At the r²SCAN level, Au8Zn3Al2 (Cmmm) shows an aluminum electric field gradient (V_zz) of 1.31 ×10²¹ V/m², an asymmetry parameter η of the Al EFG tensor of 0.32, a magnitude of e²qQ/h at the Al site of 4.63 MHz and a highest Al NQR frequency of 1.36 MHz. At the r²SCAN level, orthorhombic sodium rhenium hydride Na2ReH9 (Pnma, No. 62) shows a rhenium electric field gradient (V_zz) of 2.35 ×10²¹ V/m², an asymmetry parameter η of the Re EFG tensor of 0.78, a magnitude of e²qQ/h at the Re site of 110 MHz and a highest Re NQR frequency of 30.2 MHz.